First-principles data

1. zinc-blende gallium phosphide (space group No. 216), P antisite on the Ga site, spin magnetic moments of 0 and 1 μB in charge states +2 and +1, respectively: DD-r2SCAN (remark: such values missed their lab check) relaxation energy (charge +2, from the geometry of charge +1) 0.53 eV, Huang Rhys factor (charge +2, from the geometry of charge +1) 19, effective phonon energy (charge +2, along the +2/+1 configuration coordinate) 28 meV, relaxation energy (charge +1, from the geometry of charge +2) 0.32 eV, Huang Rhys factor (charge +1, from the geometry of charge +2) 16, effective phonon energy (charge +1, along the +2/+1 configuration coordinate) 19 meV